{"formula": "Ir2CoNi", "sg": "I-4m2", "case": "(100) surface, 3.6 Å film", "xc": "DFT-PBEsol", "surface energy σ [J/m²]": 2.95}
{"formula": "Ba3Mg2As4", "sg": "C2/m", "case": "(010) facet, t_film = 6.8 Å", "xc": "DFT-PBEsol", "surface energy σ [J/m²]": 0.79}
{"formula": "IrRhPd", "sg": "P-3m1", "case": "(10-10) facet, t_film = 4.7 Å", "xc": "DFT (LDA)", "remark": "doubtful: it includes the strain energy of another functional's geometry", "surface energy σ [J/m²]": 2.92}
{"formula": "TiCoAl", "sg": "P6_3/mmc", "case": "(10-10) facet, t_film = 10.8 Å", "xc": "EAM (force field)", "surface energy σ [J/m²]": 1.64}
{"formula": "Cs3Ag2Cl3Br2", "sg": "I4/mmm", "case": "(100) facet, t_film = 5.1 Å", "xc": "DFT-HSE06", "surface energy σ [J/m²]": 0.10}
{"formula": "V3PtN", "sg": "C2/m", "case": "(100) facet, t_film = 17.6 Å", "xc": "r²SCAN+SOC", "remark": "doubtful: it includes the strain energy of another functional's geometry", "surface energy σ [J/m²]": 2.67}
{"formula": "CuGe2P3", "sg": "Cc", "case": "(010) facet, t_film = 11.3 Å", "xc": "WC", "remark": "doubtful: it includes the strain energy of another functional's geometry", "surface energy σ [J/m²]": 0.88}
{"formula": "ScCuOS", "sg": "P4/nmm", "case": "(100) facet, t_film = 14.4 Å", "xc": "DFT-r2SCAN", "remark": "doubtful: the cells may differ in a second way, such as a distortion that only some of them made, so their differences needn't come from the stated change", "surface energy σ [J/m²]": 0.74}
{"formula": "LaPtBi", "sg": "P6_3mc", "case": "(11-20) facet, t_film = 9.4 Å", "xc": "r²SCAN+SOC", "remark": "doubtful: it includes the strain energy of another functional's geometry", "surface energy σ [J/m²]": 0.84}
{"formula": "Pb4SnSe2Te3", "sg": "Imm2", "case": "(100) facet, t_film = 8.9 Å", "xc": "DFT-HSE06", "surface energy σ [J/m²]": 0.18}
{"formula": "MgZnSe2", "sg": "Pmc2_1", "case": "(010) facet, t_film = 14.2 Å", "xc": "DFT-PBEsol", "surface energy σ [J/m²]": 0.45}
{"formula": "Ta4Ga2N", "sg": "Pbam", "case": "(100) facet, t_film = 10.8 Å", "xc": "HSEsol+SOC", "remark": "doubtful: it includes the strain energy of another functional's geometry", "surface energy σ [J/m²]": 3.01}
{"formula": "InAl2As3", "sg": "Cc", "case": "(010) facet, t_film = 6.2 Å", "xc": "DFT-r2SCAN", "surface energy σ [J/m²]": 0.78}
{"formula": "L12 Fe3Ga", "sg": "Pm-3m", "case": "(311) facet, t_film = 4.3 Å", "xc": "DFT-HSE06", "remark": "doubtful: it includes the strain energy of another functional's geometry", "surface energy σ [J/m²]": 1.76}
{"formula": "Zr2Ti2N3", "sg": "C2/m", "case": "(001) surface, 5.1 Å film", "xc": "r²SCAN+SOC", "remark": "doubtful: it includes the strain energy of another functional's geometry", "surface energy σ [J/m²]": 2.15}
{"formula": "VMo2CrN4", "sg": "P-6m2", "case": "(11-20) facet, t_film = 5.5 Å", "xc": "DFT (LDA)", "remark": "doubtful: it includes the strain energy of another functional's geometry", "surface energy σ [J/m²]": 3.10}